1. HfWC2 in P63/mmc: hybrid DFT (HSE06) Heyd–Scuseria–Ernzerhof (HSE06) bulk modulus B 334 GPa, shear modulus (HSE06) 236 GPa, Young's modulus E from the HSE06 hybrid functional 573 GPa
2. CuAg3TeSe in I213: HSE06+D3 Heyd–Scuseria–Ernzerhof (HSE06) bulk modulus B 57 GPa, shear modulus (HSE06) 17 GPa, Young's modulus E from the HSE06 hybrid functional 45 GPa, average elastic wave velocity v_m 1.62 km s⁻¹, minimum shear modulus 13.9 GPa